intermetallic RuAl (Pm-3m) (under a constant hydrostatic pressure of 8 GPa, in tension along [111], other stresses relaxed, stress and strain counted from the hydrostatic state) was studied in DFT (r2SCAN) (remark: not checked against measurements; run without spin, though a magnetic state lies lower at the highest stress; in r2SCAN an instability sets in before the peak), where its tensile σ_ideal (first true-stress peak) equals 28.5 GPa and its engineering strain corresponding to the ideal tensile strength equals 17.5 %. gallium arsenide (GaAs) (F-43m) (under a constant hydrostatic pressure of 4 GPa, in tension along [111], other stresses relaxed, stress and strain counted from the hydrostatic state) was studied in RPBE (remark: not checked against measurements), where its tensile σ_ideal (first true-stress peak) equals 14.1 GPa and its engineering strain corresponding to the ideal tensile strength equals 17.5 %. indium arsenide (InAs) (F-43m) (in tension along [100], other stresses relaxed) was studied in DFT (r2SCAN) (remark: this method missed its lab check), where its tensile σ_ideal (first true-stress peak) equals 15.5 GPa and its normalised ideal strength σid/E equals 0.307. GeTe (R3m) (polar rhombohedral structure, in tension along [0001], other stresses relaxed) was studied in DFT (r2SCAN) (remark: this method missed its lab check; the functionals may not fail in the same way), where its tensile σ_ideal (first true-stress peak) equals 1.23 GPa and its normalised ideal strength σid/E equals 0.049.